Calculated properties

DFT (r2SCAN) run on CuGeF6 (#143) finished: density ρ = 4.396 g/cm^3, average nearest-neighbor distance = 1.824 angstrom, lattice parameter along the a axis = 4.949 angstrom, c-axis lattice parameter = 13.37 angstrom
QSGW run on Th3P4-type hafnium(IV) nitride, +3% biaxial strain parallel to (110) finished: calculated Eg (direct) = 2.030 eV; vs experimental value: unstrained Hf3N4 (cubic (c-Hf3N4), I-43d): band gap 1.8 eV
hybrid DFT (HSE06) run on Sc2LiAgTe4 (#46) finished: calculated energy gap = 1.06 eV
hybrid DFT (HSE06) run on RbInBiH (#160) finished: formation energy from the elements = -0.28 eV atom⁻¹